Relaxed structures from a DFT study of the reaction H2(g) + C2H5* → H* + C2H6(g) (exchange with a surface group; the molecule's H atom bonds to the surface group's C atom, and the rest of the molecule stays on the surface) at a surface Al atom on otherwise H-covered AlN(0001)

They can include metastable forms and reference structures, such as a clean host or a free molecule. Learned potentials proposed many of the starting structures, and made any amorphous part.

A slab (Al48B3C2F9H24N48), relaxed in r2SCAN+rVV10 with the first 45 atoms held:
134
Lattice="10.7519 0 0 -5.3759 9.3114 0 0 0 27.5" pbc="T T F"
F 3.006 1.156 6
F 8.248 2.026 6
F -0.502 3.026 6
F -2.37 4.259 6
F 2.872 5.129 6
F 4.874 6.13 6
F 3.006 7.363 6
F -2.504 8.233 6
F -0.502 9.234 6
B 3.584 0 6.457
B -1.792 3.104 6.457
B 3.584 6.208 6.457
H 8.96 0 6.987
H 0.896 1.552 6.987
H 6.272 1.552 6.987
H 3.584 3.104 6.987
H 0.896 4.656 6.987
H 6.272 4.656 6.987
H -1.792 6.208 6.987
H -4.48 7.76 6.987
H 0.896 7.76 6.987
N 3.584 0 7.997
N 8.96 0 7.997
N 0.896 1.552 7.997
N 6.272 1.552 7.997
N -1.792 3.104 7.997
N 3.584 3.104 7.997
N 0.896 4.656 7.997
N 6.272 4.656 7.997
N -1.792 6.208 7.997
N 3.584 6.208 7.997
N -4.48 7.76 7.997
N 0.896 7.76 7.997
Al 1.792 0 8.585
Al 7.168 0 8.585
Al -0.896 1.552 8.585
Al 4.48 1.552 8.585
Al 1.792 3.104 8.585
Al 7.168 3.104 8.585
Al -0.896 4.656 8.585
Al 4.48 4.656 8.585
Al -3.584 6.208 8.585
Al 1.792 6.208 8.585
Al -0.896 7.76 8.585
Al 4.48 7.76 8.585
N 1.788 -0.001 10.474
N 7.168 -0.001 10.464
N -0.893 1.545 10.476
N 4.482 1.557 10.47
N 1.792 3.104 10.461
N 7.163 3.1 10.475
N -0.894 4.659 10.475
N 4.483 4.651 10.469
N -3.585 6.211 10.458
N 1.784 6.208 10.468
N -0.891 7.758 10.472
N 4.482 7.766 10.468
Al 3.586 0.003 11.088
Al 6.266 1.548 11.094
Al 0.898 1.551 11.091
Al 3.585 3.103 11.091
Al 8.961 3.1 11.085
Al 0.9 4.658 11.09
Al 6.273 4.656 11.082
Al -1.792 6.213 11.084
Al 3.582 6.21 11.077
Al 0.898 7.757 11.096
Al 6.267 7.761 11.093
Al 3.585 9.307 11.097
N 3.586 0.007 12.992
N 6.26 1.544 12.971
N 0.901 1.553 12.966
N 3.582 3.106 12.964
N 8.962 3.096 12.998
N 0.902 4.657 12.965
N 6.279 4.659 12.95
N -1.793 6.217 12.953
N 3.581 6.211 12.967
N 0.901 7.758 12.972
N 6.263 7.759 12.968
N 3.583 9.303 12.976
Al -0.877 1.52 13.577
Al 4.478 1.577 13.606
Al 1.796 3.106 13.609
Al 7.137 3.099 13.558
Al -0.885 4.684 13.554
Al 4.489 4.655 13.563
Al -3.583 6.211 13.593
Al 1.789 6.207 13.595
Al -0.885 7.751 13.582
Al 4.478 7.756 13.606
Al -3.6 9.307 13.579
Al 1.79 9.309 13.615
N 7.16 3.088 15.449
N -0.909 4.669 15.44
N 4.511 4.663 15.422
N -3.576 6.213 15.446
N 7.165 0.002 15.474
N -0.882 1.538 15.482
N 4.46 1.58 15.518
N 1.791 3.109 15.468
N 1.792 6.196 15.485
N 4.469 7.743 15.504
N -0.892 7.762 15.469
N -3.592 9.305 15.463
Al 8.96 3.101 15.718
Al 3.577 0.001 15.855
Al 3.59 6.171 15.956
Al 0.873 4.635 16.138
Al 6.3 4.668 16.109
Al 6.28 7.738 16.149
Al 6.277 1.538 16.166
Al 0.921 1.563 16.152
Al 3.569 3.174 16.176
Al -1.811 6.213 16.152
Al 0.904 7.768 16.152
Al 3.564 9.301 16.176
H 1.019 1.513 17.739
H 0.74 4.62 17.716
H 6.361 4.64 17.692
H -1.783 6.226 17.734
H -4.435 7.752 17.737
H 0.88 7.767 17.742
H 6.252 1.553 17.753
H 3.575 9.308 17.761
H 3.136 0.017 17.902
H 4.501 5.744 17.863
H 2.638 5.757 17.859
H -1.488 9.191 17.918
C 3.562 3.748 18.088
C 3.563 5.28 18.243
H 2.687 3.36 18.616
H 4.443 3.366 18.611
H 3.565 5.634 19.278

A slab (Al48B3C2F9H24N48), relaxed in r2SCAN+rVV10 with the first 45 atoms held:
134
Lattice="10.7519 0 0 -5.3759 9.3114 0 0 0 27.5" pbc="T T F"
F 3.006 1.156 6
F 8.248 2.026 6
F -0.502 3.026 6
F -2.37 4.259 6
F 2.872 5.129 6
F 4.874 6.13 6
F 3.006 7.363 6
F -2.504 8.233 6
F -0.502 9.234 6
B 3.584 0 6.457
B -1.792 3.104 6.457
B 3.584 6.208 6.457
H 8.96 0 6.987
H 0.896 1.552 6.987
H 6.272 1.552 6.987
H 3.584 3.104 6.987
H 0.896 4.656 6.987
H 6.272 4.656 6.987
H -1.792 6.208 6.987
H -4.48 7.76 6.987
H 0.896 7.76 6.987
N 3.584 0 7.997
N 8.96 0 7.997
N 0.896 1.552 7.997
N 6.272 1.552 7.997
N -1.792 3.104 7.997
N 3.584 3.104 7.997
N 0.896 4.656 7.997
N 6.272 4.656 7.997
N -1.792 6.208 7.997
N 3.584 6.208 7.997
N -4.48 7.76 7.997
N 0.896 7.76 7.997
Al 1.792 0 8.585
Al 7.168 0 8.585
Al -0.896 1.552 8.585
Al 4.48 1.552 8.585
Al 1.792 3.104 8.585
Al 7.168 3.104 8.585
Al -0.896 4.656 8.585
Al 4.48 4.656 8.585
Al -3.584 6.208 8.585
Al 1.792 6.208 8.585
Al -0.896 7.76 8.585
Al 4.48 7.76 8.585
N 1.786 0.001 10.47
N 7.167 0.001 10.46
N -0.892 1.548 10.474
N 4.481 1.558 10.47
N 1.794 3.104 10.462
N 7.163 3.102 10.474
N -0.892 4.659 10.473
N 4.481 4.651 10.474
N -3.584 6.208 10.459
N 1.788 6.206 10.474
N -0.892 7.757 10.469
N 4.481 7.762 10.473
Al 3.584 0.003 11.082
Al 8.959 0 11.088
Al 0.899 1.553 11.093
Al 6.267 1.55 11.092
Al -1.792 3.103 11.085
Al 3.584 3.102 11.098
Al 0.898 4.654 11.093
Al 6.271 4.656 11.087
Al -1.791 6.21 11.085
Al 3.584 6.206 11.091
Al -4.48 7.762 11.087
Al 0.897 7.759 11.09
N 3.584 0.004 12.979
N 8.956 0 12.96
N 6.264 1.546 12.966
N 0.902 1.556 12.968
N -1.793 3.103 12.994
N 3.583 3.101 12.974
N 0.898 4.651 12.968
N 6.273 4.658 12.958
N -1.792 6.212 12.954
N 3.584 6.204 13.004
N -4.479 7.763 12.957
N 0.899 7.76 12.962
Al 1.781 0 13.583
Al 7.167 0 13.61
Al -0.881 1.529 13.572
Al 4.481 1.562 13.604
Al 1.797 3.104 13.627
Al 7.139 3.1 13.566
Al 4.497 4.629 13.589
Al -0.887 4.681 13.57
Al -3.583 6.212 13.595
Al 1.765 6.207 13.582
Al -0.888 7.752 13.574
Al 4.494 7.783 13.574
N -3.579 6.218 15.442
N 7.169 0 15.464
N 9.858 1.543 15.465
N 4.473 1.55 15.498
N 1.796 3.108 15.487
N 7.154 3.098 15.454
N 4.5 4.648 15.484
N -0.903 4.667 15.462
N 1.783 6.202 15.48
N -0.887 7.756 15.451
N 4.484 7.771 15.466
N -3.589 9.31 15.465
Al 8.954 3.103 15.738
Al 3.589 6.205 15.749
Al -1.796 9.297 15.87
Al -1.811 6.22 16.144
Al 8.938 0 16.17
Al 6.28 1.535 16.163
Al 0.903 1.562 16.154
Al 3.572 3.104 16.226
Al 0.889 4.638 16.173
Al 6.309 4.68 16.153
Al -4.469 7.744 16.155
Al 0.901 7.777 16.161
H 0.879 1.521 17.733
H 6.292 1.563 17.746
H 0.774 4.663 17.749
H 6.468 4.698 17.724
H -1.796 6.329 17.725
H -4.462 7.754 17.738
H 0.861 7.787 17.744
H 8.956 -0.001 17.75
H -1.836 8.682 17.809
H 3.584 0.131 17.898
C 3.674 3.37 18.172
H 4.66 3.82 18.339
H 2.962 4.191 18.362
H 4.269 1.559 19.22
H 2.508 1.791 19.159
C 3.467 2.303 19.252
H 3.5 2.74 20.253

A slab (Al48B3C2F9H24N48), relaxed in r2SCAN+rVV10 with the first 45 atoms held:
134
Lattice="10.7519 0 0 -5.3759 9.3114 0 0 0 27.5" pbc="T T F"
F 3.006 1.156 6
F 8.248 2.026 6
F -0.502 3.026 6
F -2.37 4.259 6
F 2.872 5.129 6
F 4.874 6.13 6
F 3.006 7.363 6
F -2.504 8.233 6
F -0.502 9.234 6
B 3.584 0 6.457
B -1.792 3.104 6.457
B 3.584 6.208 6.457
H 8.96 0 6.987
H 0.896 1.552 6.987
H 6.272 1.552 6.987
H 3.584 3.104 6.987
H 0.896 4.656 6.987
H 6.272 4.656 6.987
H -1.792 6.208 6.987
H -4.48 7.76 6.987
H 0.896 7.76 6.987
N 3.584 0 7.997
N 8.96 0 7.997
N 0.896 1.552 7.997
N 6.272 1.552 7.997
N -1.792 3.104 7.997
N 3.584 3.104 7.997
N 0.896 4.656 7.997
N 6.272 4.656 7.997
N -1.792 6.208 7.997
N 3.584 6.208 7.997
N -4.48 7.76 7.997
N 0.896 7.76 7.997
Al 1.792 0 8.585
Al 7.168 0 8.585
Al -0.896 1.552 8.585
Al 4.48 1.552 8.585
Al 1.792 3.104 8.585
Al 7.168 3.104 8.585
Al -0.896 4.656 8.585
Al 4.48 4.656 8.585
Al -3.584 6.208 8.585
Al 1.792 6.208 8.585
Al -0.896 7.76 8.585
Al 4.48 7.76 8.585
N 1.787 0.001 10.472
N 7.167 0 10.461
N -0.892 1.547 10.474
N 4.482 1.558 10.47
N 1.793 3.103 10.461
N 7.163 3.102 10.474
N -0.893 4.659 10.474
N 4.481 4.651 10.474
N -3.584 6.208 10.458
N 1.787 6.207 10.473
N -0.893 7.756 10.47
N 4.482 7.763 10.473
Al 3.585 0.003 11.085
Al 8.96 0 11.087
Al 0.899 1.553 11.094
Al 6.267 1.551 11.093
Al -1.792 3.103 11.085
Al 3.584 3.101 11.095
Al 0.898 4.654 11.091
Al 6.271 4.656 11.085
Al -1.792 6.21 11.085
Al 3.583 6.206 11.089
Al -4.479 7.761 11.088
Al 0.895 7.759 11.09
N 3.587 0.005 12.984
N 8.958 0 12.96
N 6.265 1.547 12.968
N 0.902 1.555 12.969
N 3.581 3.099 12.969
N 8.96 3.101 12.994
N 0.9 4.652 12.967
N 6.273 4.659 12.956
N -1.795 6.212 12.956
N 3.582 6.207 12.999
N -4.477 7.76 12.959
N 0.895 7.76 12.963
Al 1.781 -0.001 13.581
Al -0.88 1.527 13.574
Al 4.483 1.567 13.607
Al 1.797 3.104 13.629
Al 7.14 3.103 13.566
Al 4.493 4.629 13.576
Al -0.886 4.681 13.565
Al -3.584 6.209 13.601
Al 1.765 6.208 13.581
Al -0.89 7.75 13.579
Al 4.495 7.781 13.574
Al 1.792 9.309 13.605
N 9.859 1.542 15.469
N 4.478 1.559 15.505
N 1.795 3.107 15.488
N 7.156 3.103 15.455
N 4.493 4.645 15.462
N -0.901 4.667 15.451
N -3.584 6.209 15.452
N 1.782 6.207 15.481
N -0.895 7.755 15.46
N 4.486 7.766 15.466
N -3.588 9.308 15.463
N 1.796 9.306 15.456
Al 8.957 3.105 15.733
Al 3.589 6.201 15.748
Al -1.794 9.305 15.862
Al 6.291 1.531 16.155
Al 0.907 1.56 16.155
Al 3.577 3.117 16.237
Al 0.886 4.639 16.167
Al 6.286 4.676 16.15
Al -1.813 6.21 16.153
Al -4.468 7.742 16.156
Al 0.897 7.78 16.159
Al 3.563 9.306 16.168
H 0.913 1.477 17.738
H 6.346 1.529 17.73
H 0.766 4.672 17.74
H 6.3 4.667 17.73
H -1.801 6.235 17.733
H -4.454 7.764 17.738
H 0.829 7.815 17.742
H 3.578 9.288 17.748
H 3.165 0.028 17.89
H -1.51 9.032 17.897
C 3.434 3.377 18.191
H 3.436 4.479 18.297
H 2.401 3.11 18.439
H 5.38 3.15 19.171
H 4.375 1.724 19.274
C 4.351 2.815 19.284
H 4.005 3.12 20.274

A slab (Al48B3F9H18N48), relaxed in r2SCAN+rVV10 with the first 45 atoms held:
126
Lattice="10.7519 0 0 -5.3759 9.3114 0 0 0 27.5" pbc="T T F"
F 3.006 1.156 6
F 8.248 2.026 6
F -0.502 3.026 6
F -2.37 4.259 6
F 2.872 5.129 6
F 4.874 6.13 6
F 3.006 7.363 6
F -2.504 8.233 6
F -0.502 9.234 6
B 3.584 0 6.457
B -1.792 3.104 6.457
B 3.584 6.208 6.457
H 8.96 0 6.987
H 0.896 1.552 6.987
H 6.272 1.552 6.987
H 3.584 3.104 6.987
H 0.896 4.656 6.987
H 6.272 4.656 6.987
H -1.792 6.208 6.987
H -4.48 7.76 6.987
H 0.896 7.76 6.987
N 3.584 0 7.997
N 8.96 0 7.997
N 0.896 1.552 7.997
N 6.272 1.552 7.997
N -1.792 3.104 7.997
N 3.584 3.104 7.997
N 0.896 4.656 7.997
N 6.272 4.656 7.997
N -1.792 6.208 7.997
N 3.584 6.208 7.997
N -4.48 7.76 7.997
N 0.896 7.76 7.997
Al 1.792 0 8.585
Al 7.168 0 8.585
Al -0.896 1.552 8.585
Al 4.48 1.552 8.585
Al 1.792 3.104 8.585
Al 7.168 3.104 8.585
Al -0.896 4.656 8.585
Al 4.48 4.656 8.585
Al -3.584 6.208 8.585
Al 1.792 6.208 8.585
Al -0.896 7.76 8.585
Al 4.48 7.76 8.585
N 1.788 0 10.473
N 7.168 0 10.46
N -0.894 1.548 10.473
N 4.482 1.556 10.473
N 1.792 3.104 10.46
N 7.164 3.104 10.473
N -0.894 4.66 10.473
N 4.482 4.652 10.473
N -3.584 6.208 10.46
N 1.788 6.207 10.473
N -0.894 7.756 10.473
N 4.482 7.763 10.473
Al 3.584 0 11.088
Al 8.96 0 11.089
Al 0.896 1.552 11.089
Al 6.272 1.552 11.09
Al -1.792 3.104 11.088
Al 3.584 3.104 11.089
Al 0.896 4.655 11.089
Al 6.272 4.656 11.089
Al -1.792 6.208 11.089
Al 3.584 6.208 11.088
Al -4.48 7.759 11.089
Al 0.896 7.76 11.089
N 3.584 0 12.996
N 8.957 0 12.962
N 6.273 1.55 12.962
N 0.897 1.554 12.962
N -1.792 3.104 12.997
N 3.581 3.104 12.962
N 0.897 4.653 12.962
N 6.273 4.658 12.962
N -1.795 6.208 12.962
N 3.584 6.208 12.996
N -4.479 7.757 12.962
N 0.897 7.762 12.962
Al 1.767 0 13.578
Al 7.168 0 13.613
Al -0.883 1.53 13.578
Al 4.493 1.574 13.578
Al 1.792 3.104 13.613
Al 7.143 3.104 13.578
Al 4.493 4.634 13.578
Al -0.883 4.678 13.578
Al -3.584 6.208 13.613
Al 1.767 6.208 13.578
Al -0.883 7.738 13.578
Al 4.493 7.781 13.578
N 1.782 0 15.469
N 7.168 0 15.465
N -0.891 1.543 15.469
N 4.485 1.561 15.469
N 1.792 3.104 15.465
N 7.158 3.104 15.469
N 4.485 4.647 15.469
N -0.891 4.665 15.469
N -3.584 6.207 15.465
N 1.782 6.208 15.469
N -0.891 7.751 15.469
N 4.485 7.768 15.469
Al 3.584 0 15.754
Al -1.792 3.104 15.753
Al 3.584 6.208 15.754
Al 8.939 0 16.174
Al 6.282 1.534 16.174
Al 0.906 1.57 16.175
Al 3.563 3.104 16.175
Al 0.906 4.638 16.174
Al 6.282 4.674 16.174
Al -1.813 6.208 16.174
Al -4.469 7.741 16.175
Al 0.906 7.778 16.174
H 8.957 0 17.752
H 6.273 1.549 17.752
H 0.898 1.555 17.752
H 3.58 3.104 17.752
H 0.897 4.652 17.752
H 6.273 4.658 17.752
H -1.795 6.208 17.752
H -4.479 7.756 17.752
H 0.898 7.762 17.752
